{"compound": "(101)-oriented α-cristobalite SiO₂ with surface concentrations of 2.4 × 10¹⁴ OSi(CH3)3/cm² and 2.4 × 10¹⁴ OH/cm²", "system": "O atom (in C2HF3O2; bonded to H and C) of reacted CF3COOH (turned into C3H4F3O2 (with CH3 from the slab, on Si)), adsorbed at a surface density of 0.61 × 10¹⁴ per cm²", "method": "r²SCAN ΔSCF on r²SCAN+rVV10 geometries", "remark": "not checked against measurements; one of several forms of this termination; other products may be lower", "XPS chemical shift of O 1s vs. O bonded to H and C in the free CF₃COOH molecule [eV]": -2.95, "initial-state part of the O 1s shift (relative to O bonded to H and C in gaseous CF3COOH) [eV]": -1.93, "final-state (screening) part of the O 1s shift (relative to O bonded to H and C in gaseous CF3COOH) [eV]": -1.02}
{"compound": "amorphous ternary oxide containing indium and gallium in a mole ratio of 3 to 1", "system": "O atom (of a hydroxyl; neighbours In at 2.18 Å (which has 5 O), In at 2.25 Å (5 O), In at 2.29 Å (6 O); H at 1.007 Å; 1.01 Å from the defect) at interstitial H (charge +1; as a hydroxyl; nearest metals In at 2.5 Å, In at 2.7 Å, In at 2.7 Å, Ga at 2.8 Å and Ga at 2.9 Å)", "method": "HSE06 ΔSCF on r²SCAN geometries", "remark": "a learned potential made the glass; includes a lasting rearrangement of the glass; without the cell's charged background, about 0.2 eV higher per unit of positive charge", "ΔE_B(O 1s) with respect to the pristine-film O average [eV]": 1.75}
{"compound": "amorphous Al2O3 on amorphous InGaZn4O7", "system": "O atom (bonded to 1 Al at 1.78 Å, 1 Ga at 1.84 Å and 1 Zn at 2.03 Å; 3.4 Å from the defect's centre; 1.2 Å into the amorphous InGaZn4O7 from the interface) at an O vacancy with added NH (charge 0; at the interface) in a stack", "method": "r²SCAN ΔSCF on HSE06 geometries", "remark": "atoms' shifts narrowly missed their lab check; one small model of the interface; includes a wider rearrangement of the stack; atoms move off their sites", "O 1s chemical shift from the average binding energy in the bulk-like region of the amorphous InGaZn₄O₇ in the absence of the defect [eV]": -0.12}
{"compound": "InGaZnO₄ (amorphous, low density, 4.75 g/cm³)", "system": "O atom (neighbours Zn at 1.84 Å (which has 4 O), Ga at 1.92 Å (4 O), In at 2.08 Å (5 O); 3.6 Å from the defect) at interstitial H (charge -1; as H on metal; nearest metals Ga at 1.7 Å, In at 2.0 Å, In at 2.4 Å, In at 3.2 Å and Ga at 3.4 Å)", "method": "LAK ΔSCF on r²SCAN geometries", "remark": "not checked against measurements; a learned potential made the glass; usually not the lowest form at this charge; without the cell's charged background, about 0.2 eV higher per unit of positive charge", "ΔE_B(O 1s) with respect to the pristine-film O average [eV]": -0.49}
{"compound": "o-Hf₀.₅Zr₀.₅O₂(100) on a-SiO₂", "system": "O atom (bonded to 2 Hf at 2.13 to 2.22 Å and 2 Zr at 2.20 to 2.26 Å; 4.9 Å from the defect's centre; 2.4 Å into the orthorhombic Hf0.5Zr0.5O2 from the interface) at an O vacancy (charge 0; 2.1 Å into the amorphous SiO2 from the interface) in a stack", "method": "PBEsol ΔSCF on HSE06 geometries", "remark": "atoms' shifts narrowly missed their lab check; one small model of the interface; the alloy is an ordered stand-in", "ΔE_B(O 1s) relative to the same atom in the defect-free system [eV]": -0.02, "initial-state O 1s binding energy shift relative to the same atom in the defect-free structure [eV]": 0.00, "final-state relaxation contribution to the O 1s BE shift vs. the same atom with no defect [eV]": -0.02}
{"compound": "amorphous Al2O3 on amorphous InGa3Zn2O8", "system": "O atom (bonded to 3 Al at 1.75 to 1.96 Å; 2.3 Å from the defect's centre; 5.4 Å into the amorphous Al2O3 from the interface) at an O vacancy (charge +2; 5.2 Å into the amorphous Al2O3 from the interface) in a stack", "method": "HSE06 ΔSCF", "remark": "atoms' shifts narrowly missed their lab check; one small model of the interface", "ΔE_B(O 1s) relative to the same atom in the defect-free system [eV]": 0.97}
{"compound": "amorphous oxide with a metal composition of In:Ga:Zn = 4:2:3", "system": "O atom (of a hydroxyl; neighbours Zn at 2.00 Å (which has 4 O), In at 2.13 Å (6 O), In at 2.22 Å (6 O); H at 1.026 Å; 1.03 Å from the defect) at interstitial H (charge +1; as a hydroxyl; nearest metals Zn at 2.2 Å, Zn at 2.6 Å, In at 2.6 Å, In at 2.7 Å and In at 2.8 Å)", "method": "LAK ΔSCF on r²SCAN geometries", "remark": "a learned potential made the glass; without the cell's charged background, about 0.2 eV higher per unit of positive charge", "ΔE_B(O 1s) with respect to the pristine-film O average [eV]": 1.38}
{"compound": "amorphous In-Ga-Zn oxide (In:Ga:Zn = 10:1:1)", "system": "O atom (neighbours Ga at 1.88 Å (which has 4 O), In at 2.14 Å (5 O), In at 2.19 Å (6 O), In at 2.28 Å (5 O); 2.76 Å from the defect) at interstitial H (charge -1; as H on metal; nearest metals In at 1.8 Å, In at 2.1 Å, In at 2.9 Å, In at 2.9 Å and In at 3.2 Å)", "method": "r²SCAN ΔSCF", "remark": "not checked against measurements; a learned potential made the glass; usually not the lowest form at this charge; without the cell's charged background, about 0.2 eV higher per unit of positive charge", "ΔE_B(O 1s) with respect to the pristine-film O average [eV]": 0.77}
{"compound": "amorphous In-Ga-Zn oxide (In:Ga:Zn = 1:3:6)", "system": "O atom (neighbours Ga at 1.83 Å (which has 4 O), Ga at 1.85 Å (4 O), Ga at 2.05 Å (6 O)), defect-free, quenched sample 3", "method": "LAK ΔSCF on r²SCAN geometries", "remark": "not checked against measurements; a learned potential made the glass", "ΔE_B(O 1s) with respect to the pristine-film O average [eV]": 0.45}
{"compound": "clean TiN(100)", "system": "O atom (bonded to H and C, and to Ti of the surface; donating an H bond to N) of intact adsorbed BuOH, adsorbed at a surface density of 0.86 × 10¹⁴ per cm²", "method": "PBEsol ΔSCF on r²SCAN+rVV10 geometries", "remark": "not checked against measurements; the hole is probably overscreened in this small cell", "core-level O 1s binding-energy shift (relative to O bonded to H and C in gaseous BuOH, after adding the adsorbate-free surface's work function) [eV]": -1.64}
{"compound": "SiO2 on Si(001) under 1.5% biaxial compression", "system": "O atom (bonded to 3 Si at 1.76 to 1.86 Å; 2.6 Å from the defect's centre; 1.6 Å into the Si from the interface) at interstitial H (charge +1; 0.5 Å into the amorphous SiO2 from the interface) in a stack", "method": "r²SCAN ΔSCF on HSE06 geometries", "remark": "atoms' shifts narrowly missed their lab check; one small model of the interface; includes a wider rearrangement of the stack; a final state kept from drawing electrons into an empty level; includes this model's interface dipole", "O 1s chemical shift from the average binding energy in the bulk-like region of the amorphous SiO₂ in the absence of the defect [eV]": 0.57}
{"compound": "amorphous oxide with a metal composition of In:Ga:Zn = 1:1:4", "system": "O atom (neighbours Ga at 1.81 Å (which has 3 O), Zn at 1.99 Å (5 O), In at 2.12 Å (5 O); 2.75 Å from the defect) at an O vacancy holding two H (charge 0; as two H on metals; the missing O was bonded to 1 Ga and 2 Zn; nearest metals Zn at 1.8 Å, Zn at 1.9 Å, Ga at 2.4 Å, Zn at 3.3 Å and Ga at 3.3 Å)", "method": "HSE06 ΔSCF on r²SCAN geometries", "remark": "not checked against measurements; a learned potential made the glass", "ΔE_B(O 1s) with respect to the pristine-film O average [eV]": -0.39}